DFT results

crystal & space group & system & measured & functional & result \\
\hline
CuAl2-type CrSb$_{2}$ & - & nonmagnetic calculation & CrSb2 (loellingite, Pnnm): density 7.24 g/cm³ & r²SCAN & density 8.54 g/cm³; cohesive energy 2.48 eV/atom; states at Fermi level 1.007 per eV per atom \\
1T-SiTe2 & P-3m1 & - & - & r2SCAN+D4 & bulk modulus 31 GPa \\
Cs$_{2}$LiVO$_{4}$ & Cmc2$_{1}$, #36 & - & - & derived from the study of a defect (r2SCAN, against HSE06's band edges), and from the study of self-trapping (r2SCAN, with the carrier's self-interaction removed) & cost of replacing a hole by a proton -1.13 eV \\
LiMgAg$_{3}$ & P2$_{1}$/m, #11 & - & - & r²SCAN & shear modulus 24 GPa; Young's modulus 64 GPa \\